First-principles data

Formula; Case; Method; Remark; Eb(S) at EF = EV of a-InGaZnO₄ (vs. free S atom, Eb > 0 means bound) [eV]; Binding energy of S relative to a free S atom (positive if bound), Fermi level at midgap of amorphous InGaZnO₄ [eV]
an O vacancy with added S near the interface of amorphous Al2O3 on amorphous InGaZnO4; 0.2 Å into the amorphous InGaZnO4 from interface 1; HSE06; "one site in one model; a lower structure may be missing; the passivant doesn't stay bonded at the defect; includes a wider rearrangement of the stack; an unsure charge correction; its depth differs with its charge; not checked against measurements"; 10.67; 5.42